Calculated properties

* Ti2W2Co3PtSi8 (C2/m, No. 12): r²SCAN heat of formation -0.29 eV per atom
* ZrNiGe (P6_3mc, No. 186): SevenNet-0 (machine-learned potential) heat of formation -0.78 eV per atom
* PdZn5 (Amm2, No. 38): MACE-MPA-0 (machine-learned potential) heat of formation -0.21 eV per atom
* ordered MoBr3.5Cl0.5 (Cm, No. 8): r²SCAN+rVV10 heat of formation -0.92 eV per atom
* TaNbAgF12 (P1): rev-vdW-DF2 heat of formation -2.82 eV per atom
* HfZr3Ti4Ge4 (Amm2): PET-OMat-S (machine-learned potential) heat of formation -0.73 eV per atom
* Mg2Mo4Ni5Rh (I4/mmm, No. 139): r²SCAN heat of formation -0.03 eV per atom
* LiMgN (F-43m, No. 216): HSE heat of formation -0.67 eV per atom